DFT results

* Ga2CuMg3Gd3 (P-62m, no. 189): r²SCAN average Bader volume of Gd 21.0 Å^3, average Bader volume of Mg 8.8 Å^3, average Bader volume of Cu 40.2 Å^3, average Bader volume of Ga 36.6 Å^3